rev-vdW-DF2//r2SCAN+rVV10 predicts that the etch step *TaOF + *F → TaOF2(g) (the Ta is an adatom, and takes F from the terrace) on Ta(110) with 7.3×10¹⁴ F/cm² on its terrace (1.23 nm² cell) (remark: not checked against measurements; a higher saddle may lie on the way; its electronic state is in doubt; the open-shell product is less sure) has an overall barrier (largest rise from any state to a later one, desorption included) of 4.30 eV.
RPBE on r2SCAN geometries predicts that interstitial Cr in ZrB2 (P6/mmm) (remark: not checked against measurements; may not be converged with the cell's size; it pushes an atom of B off its site) has a solution energy (against bulk Cr) of 9.03 eV.